compound & system & theory & remark & result \\
\hline
low-cristobalite SiO$_2$(101) bearing 4.9 OCH$_3$/nm² & one impact of a neutral 50 eV Ar atom, impact along the surface normal, b = 2.00 Å relative to H 1.9 Å above the top and b = 1.51 Å relative to H 0.6 Å above the top, slab at 0 K, depths from the host's highest atom, sign negative above it & r²SCAN molecular dynamics & one trajectory, not a mean & kinetic energy of the slab (at 26.2 fs) 1.31 eV; kinetic energy of the slab (at 30.6 fs) 2.32 eV; kinetic energy of the slab (at 49 fs) 6.08 eV; kinetic energy of the slab (at 68.4 fs) 16.16 eV; kinetic energy of the slab (at 117.7 fs) 7.31 eV; kinetic energy of the slab (at 253.4 fs) 5.31 eV \\
initially bare Si(100), with buckled dimers (p(2×2)), after adding 8.5 F per nm² & one impact of a neutral 25 eV Ar atom, incident along the normal, on a line that passes 0.78 Å from F 1.4 Å above the top and 0.24 Å from Si 0.1 Å below the top, slab at 0 K, depths below the host's highest atom, negative above it & r²SCAN molecular dynamics & one trajectory, not a mean & kinetic energy of the slab (at 68.4 fs) 16.05 eV; kinetic energy of the slab (at 109.2 fs) 10.21 eV; kinetic energy of the slab (at 151.1 fs) 4.67 eV; kinetic energy of the slab (at 235.1 fs) 5.82 eV; kinetic energy of the slab (at 277.1 fs) 7.52 eV; kinetic energy of the slab (at 319.1 fs) 5.43 eV \\
fluorinated monoclinic HfO2(-111), with 18.3 F per nm² & one impact of a neutral 25 eV He atom, incident along the normal, on a line that passes 1.14 Å from F 1.0 Å above the top and 1.30 Å from Hf 0.5 Å below the top, slab at 0 K, depths below the host's highest atom, negative above it & r²SCAN molecular dynamics & the total energy wasn't well conserved; one trajectory, not a mean & kinetic energy of the slab (at 312.8 fs) 4.85 eV \\
bare GaN(10-10) & one impact of a neutral 15 eV Ar atom, incident along the normal, aimed at a point 0.1 Å from the middle of the widest gap between the top atoms, on a line that passes 1.64 Å from N at the top and 1.73 Å from Ga 0.3 Å below the top, slab at 0 K, depths below the host's highest atom, negative above it & r²SCAN molecular dynamics & one trajectory, not a mean & kinetic energy of the slab (at 1.3 fs) 0.00 eV; kinetic energy of the slab (at 8.9 fs) 0.00 eV; kinetic energy of the slab (at 16.5 fs) 0.01 eV; kinetic energy of the slab (at 24.3 fs) 0.15 eV; kinetic energy of the slab (at 34.2 fs) 0.85 eV; kinetic energy of the slab (at 40 fs) 2.08 eV \\